Simulation summary

compound & space group & functional & result \\
\hline
Sb$_2$B$_4$O$_8$(C$_2$O$_4$) & P1 & r2SCAN+rVV10 & ρ 3.35 g/cm^3; formation energy with respect to competing phases 92 meV/atom; crystal binding energy relative to isolated atoms 5.91 eV atom⁻¹ \\
Sb4Se5S & P21/c & r2SCAN+rVV10 & ρ 5.52 g/cm^3; formation energy with respect to competing phases 1 meV/atom; crystal binding energy relative to isolated atoms 3.07 eV atom⁻¹ \\
BiAl3O6 & Cmc21 & r2SCAN+rVV10 & ρ 5.48 g/cm^3; formation energy with respect to competing phases 30 meV/atom \\
VPt$_2$Al$_3$ & P4/mmm & DFT-r2SCAN & ρ 10.01 g/cm^3; formation energy with respect to competing phases 184 meV/atom; crystal binding energy relative to isolated atoms 5.22 eV atom⁻¹; total density of states (TDOS) at E$_F$ 0.31 per eV per atom \\